formula  space group  theory  result
monoclinic lithium silver hafnium telluride (LiAgHfTe₃)  P2₁/m, monoclinic  r2SCAN+rVV10  calculated band gap 0.46 eV
monoclinic lanthanum silver selenide (LaAgSe₂)  Pm, monoclinic  r2SCAN+rVV10  Ag–Se nearest-neighbor distance 2.57 Å; La–Se nearest-neighbor distance 2.97 Å